First-principles data

Compound; Symmetry; System; Functional; Outward displacement from the bulk site (normal to the vicinal surface) [Å]; Mean change in its bond lengths from the bulk [%]; Centre of its occupied d states (relative to the Fermi level) [eV]; Atomic magnetic moment [μB]
cobalt; Fm-3m; kink on the close-packed B-type step (triangular microfacet) on the (111) surface, for the cobalt atom having 7 neighbors in a 2.94 Å radius, on the unreconstructed high-index (9 11 5) face with one kink every 6.1 Å and 7.1 Å wide terraces; DFT (PBEsol); -0.12; -2.4; -2.02; 1.79